First-principles data

According to HSE03, a sheet of SnPbPt2S3Se5 (remark: doubtful: it includes the strain energy of another functional's geometry) has an energy of mixing from Sn2Pt2S3Se5 and Pb2Pt2S3Se5 as such sheets of 3.201 meV/atom.